Task: estimate the r2SCAN+rVV10 result for an O dangling bond backed by one Al near the amorphous Al₂O₃/monolayer MoS₂ interface (0.3 angstroms inside the Al₂O₃ (amorphous) from interface 2) (remark: one site in one model; shallow levels aren't counted; a nearby site is lower; a lower state of another sort isn't counted; includes a wider rearrangement of the stack).
Answer: equilibrium charge state at EF = E_VBM of monolayer MoS₂ 1 e and equilibrium charge state (EF at the 1L-MoS₂ CBM) -1 e

Task: estimate the PBE0-D3(BJ)//ωB97X-D3(BJ) result for the gas-phase abstraction Nb((CH3)3CN)(N(CH3)2)3 + H → Nb((CH3)3CN)(CH3NCH2)(N(CH3)2)2 + H2 (remark: the same calculation in ωB97M-V missed its lab check on activation energies).
Answer: activation enthalpy ΔH‡ at 298 K for the doublet pathway from isolated reactants -2.2 kJ mol⁻¹

Task: estimate the r2SCAN result for an O atom (bonded to 1 In, 1 Ga and 1 Zn; 3.94 Å from the defect) at interstitial H (charge -1; as a hydroxyl; nearest metals Zn at 2.3 Å, Ga at 2.3 Å, In at 2.5 Å, Ga at 2.8 Å and In at 2.8 Å) in a-InGaZnO₄ (cooling rate 3 K/ps) (remark: not checked against measurements; a learned potential made the glass; it may ionize in a larger cell; metals trap two of the electrons, and in HSE06 such forms are almost never as stable as charge +1; without the cell's charged background, about 0.2 eV higher per unit of positive charge; with the core hole its sign may differ).
Answer: initial-state oxygen 1s core-electron binding energy minus its mean value in the film without defects -0.30 eV and initial-state O 1s core-level shift (CLS) from the same atom's binding energy in the pristine structure 0.06 eV

Task: estimate the transition-state theory on r2SCAN+rVV10 result for the reaction O-AlMe(OiPr)* + H → O-Al(OiPr)(CH2)* + H2 (hydrogen abstraction by a radical; following O-H* + AlMe2(OiPr) → O-AlMe(OiPr)* + CH4; the grafted Al is bonded to one O and one OH of the surface) on hydroxylated α-cristobalite SiO₂(101) with 4.9 single silanols per nm² (periodic surface cell, 1.63 nm²) (remark: not checked against measurements).
Answer: log10(rate/s⁻¹) per free site from the gas at 1 Torr, 100 °C 4.4, log10(rate/s⁻¹) per free site from the gas at 1 Torr, 200 °C 4.5, log10(rate/s⁻¹) per free site from the gas at 1 Torr, 300 °C 4.5 and log10(rate/s⁻¹) per free site from the gas at 1 Torr, 400 °C 4.5

Q: What does rev-vdW-DF2 give for the band of the antisymmetric C-H stretch of CH3 bonded to Si (6 modes per cell) at the reacting site after the step O-H* + SiMe3(NMe2) → O-SiMe3* + HNMe2 on hydroxylated α-Al₂O₃(0001) slab bearing 15.3 bridging OH per square nanometer of surface (supercell cross-section 1.4 nm²) (remark: such values missed their lab check in r2SCAN+rVV10; the product may have lower forms)?
A: The harmonic band position averaged over modes with intensities as weights is 3002 cm-1.

Task: estimate the RPBE on rescaled PBEsol geometries result for the solute element Ru at the (111)-oriented free surface of Cu (space group Fm3̄m, cubic) (close-packed A step (square microfacet), unreconstructed vicinal (557) surface, terrace width 12.4 Å, one Ru per 7.6 Å of step length) (remark: not checked against measurements).
Answer: terrace-to-step segregation energy (lowest-energy site on each, positive for enrichment at steps) 0.09 eV, change in step line energy upon Ru segregation from the terrace to the step edge -11 meV/Å, log₁₀ of the step/terrace Boltzmann population ratio per site at 25 °C (lowest-energy site of each, dilute limit) 1.5, log₁₀ of the step/terrace Boltzmann population ratio per site at 200 °C (lowest-energy site of each, dilute limit) 0.9 and log₁₀ of the step/terrace Boltzmann population ratio per site at 400 °C (lowest-energy site of each, dilute limit) 0.7

Task: estimate the RPBE on rescaled r2SCAN geometries result for the V_Ti–N complex in TiAl₃ (space group I4/mmm, tetragonal) (remark: not checked against measurements).
Answer: log₁₀(N_vac/N_host) for a trapped N fraction of 0.5 at T = 100 °C -2.5, log₁₀(N_vac/N_host) for a trapped N fraction of 0.5 at T = 400 °C -1.8 and log₁₀(N_vac/N_host) for a trapped N fraction of 0.5 at T = 800 °C -1.5

Task: estimate the rev-vdW-DF2//r2SCAN+rVV10 result for the reaction Ru(EtCp)2 → C14H17Ru* + H* (by C-H scission; Ru(EtCp)2 = bis(ethylcyclopentadienyl)ruthenium) at a full inhibitor layer of aniline (bound by aniline → C6H6N* + ½ H2; 2.0 per nm²) on clean Co(0001) (simulation cell cross-section 1.47 nm²) (remark: not checked against measurements; the inhibitors move aside, over an unknown barrier).
Answer: transition-state energy referenced to the reactants at infinite separation 0.13 eV, energy barrier with respect to the adsorbed state 1.13 eV, shift of the transition-state energy by the inhibitor, inhibited less uninhibited surface, each at its best site 0.51 eV and ΔE, separated reactants → adsorbed products -0.69 eV

Q: What does scalar-relativistic r2SCAN give for the silver–rhenium neutral-atom pair in isolation (lowest-energy state found, ratio of the interatomic potential to the unscreened nuclear repulsion) (remark: not checked against measurements)?
A: The Coulomb screening factor for atoms 0.4 Å apart is 0.0622, the Coulomb screening factor for atoms 0.45 Å apart is 0.0483, the Coulomb screening factor for atoms 0.5 Å apart is 0.0380, the Coulomb screening factor for atoms 0.6 Å apart is 0.0247, the Coulomb screening factor for atoms 0.7 Å apart is 0.0165 and the Coulomb screening factor for atoms 0.8 Å apart is 0.0110.

Q: What does B2GP-PLYP-D3(BJ)//ωB97X-D3(BJ) give for gaseous FeF2(CO)2 (name: dicarbonyldifluoroiron) (remark: not checked against measurements; a ground state's spin is unsure)?
A: The AIE is 9.17 eV, the electron affinity E(optimized neutral) − E(optimized anion) is 1.60 eV and the E(neutral) − E(anion) at the anion's equilibrium geometry is 2.45 eV.

Q: What does ωB97M-V//ωB97X-D3(BJ) give for electron-impact ion-pair formation from gas-phase Co(SiH₃) giving Co⁺ + SiH₃⁻ (remark: not checked against measurements)?
A: The thermodynamic energy threshold E_thr at 0 K is 8.48 eV.

Q: What does optB88-vdW//r2SCAN+rVV10 give for the reaction HfCl4 → HfCl3* + Cl* at a full inhibitor layer of (dimethylamino)trimethylsilane (bound by SiMe3(NMe2) + H* → SiC3H9* + C2H7N; 2.5 per nm²) on a-HfO₂ with a surface OH coverage of 6.7 per nm² (simulation cell cross-section 1.19 nm²) (remark: not checked against measurements; one patch of a glass that a learned potential made)?
A: The ΔE, separated reactants → adsorbed products is -1.15 eV.

Task: estimate the r2SCAN + Boltzmann transport with a constant mean free path result for Pt₂Ga (space group Pmma, orthorhombic) (r2SCAN-optimized geometry with lattice parameters b < c < a) (remark: this method missed its lab check).
Answer: ordinary RH at 295 K (H ∥ a, low-field limit, negative if electron-like) -13.8 ×10⁻¹⁰ m³/C, normal Hall coefficient at 295 K (low field along b, negative for n-type conduction) -32.0 ×10⁻¹⁰ m³/C, low-field ordinary Hall coeff. (295 K, B ∥ c, n-type negative) 11.1 ×10⁻¹⁰ m³/C and ordinary RH at 295 K (low-field limit, directional average, negative if electron-like) -11.5 ×10⁻¹⁰ m³/C

Task: estimate the PBE0-D3(BJ) result for gaseous Zr(SiMe3)(OMe)3.
Answer: R(Zr-Si), central atom-ligand 2.766 Å, R(Zr-O), central atom-ligand 1.916 Å, IAO atomic charge at the Zr center 1.36 e and QTAIM atomic charge q(Zr) at the central atom 2.35 e

Task: estimate the optB88-vdW//rev-vdW-DF2 result for the reaction IrH(PF3)4(g) + 9/2 H2O2(g) → Ir(s) + 4 POF3(g) + 5 H2O(g) (remark: this method missed its lab check, putting depositions too far uphill).
Answer: reaction energy (electronic) -14.81 eV, ΔG at 200 °C with each gas at 1 bar -17.05 eV, ΔG at 300 °C with each gas at 1 bar -17.49 eV and ΔG at 400 °C with each gas at 1 bar -17.91 eV

Task: estimate the LDA result for a 5-layer stack of BN in Ab Bc Ab Ca Ab stacking (stacking written from the bottom layer up, anion sites capitalized) (remark: not checked against measurements).
Answer: calculated band gap 4.06 eV